Simulation summary

When KBa3Hf2Nb2O12 (space group P4/mmm) is calculated with r2SCAN+rVV10, the formation energy is -3.37 eV/atom.

We ran r2SCAN+rVV10 on Th2Bi3Te (space group P4mm) and found that its formation energy is -0.92 eV/atom.

We ran r²SCAN on half-Heusler ZrPdGe (space group F-43m) and found that its formation energy is -0.85 eV/atom.

When ZnN2O2F4 (space group P2_1/c) is calculated with r2SCAN+rVV10, the formation energy is -1.19 eV/atom.

When Cu12Be3Si4 (space group I-43d) is calculated with r²SCAN, the formation energy is -0.06 eV/atom.

When SrPbTiSnS6 (space group P2_1/m) is calculated with r²SCAN, the formation energy is -1.22 eV/atom.

When Ag2ZnGa (space group Pmm2) is calculated with r2SCAN+rVV10, the formation energy is 0.01 eV/atom.

When NdSbTe4 (space group P4/nmm) is calculated with optB86b-vdW, the formation energy is -0.69 eV/atom.

When Ba3Pb2Be4Ti4O17 (space group C2) is calculated with r²SCAN, the formation energy is -2.94 eV/atom.

When m-lanthanum orthovanadate is calculated with r²SCAN, the formation energy is -3.29 eV/atom.

We ran r²SCAN on Cs2ZrTe3 (space group Cmcm) and found that its formation energy is -1.28 eV/atom.

When SiOS (space group P2_12_12_1) is calculated with r2SCAN+D4, the formation energy is -1.82 eV/atom.